Formula; System; Theory; Remark; Result
GaAs:Se (F-43m, N_Se = 8.1×10²⁰ cm⁻³, 3.7% of As sites); neutral dopants in a periodic supercell, undoped r2SCAN lattice parameters, without SOC; HSE06 on r²SCAN geometries; "not checked against measurements; the sampled k-points may miss some valleys"; EF − EC (undoped host with the same number of electrons in jellium) 0.777 eV
gas-phase reaction e + CrI3 → CrI2⁺ + I + 2e with rearrangement of the fragment ion; -; B2GP-PLYP-D3(BJ)//ωB97X-D3(BJ); "not checked against measurements; includes a large, rough spin-orbit shift; spin-contaminated"; thermodynamic threshold (T = 0 K) 10.69 eV